When Ni2CoTe2 (C2) is calculated with DFT-r2SCAN, the D_calc is 8.00 g/cm3, the energy relative to the most stable decomposition products is 112 meV atom⁻¹, the atomization energy per atom is 3.76 eV/atom and the D(E_F) is 0.43 per eV per atom.
We ran DFT-r2SCAN on ordered Ba0.5Sr0.5CeO3 (P21/m) and found that its D_calc is 6.02 g/cm3, its energy relative to the most stable decomposition products is 21 meV atom⁻¹ and its atomization energy per atom is 6.30 eV/atom.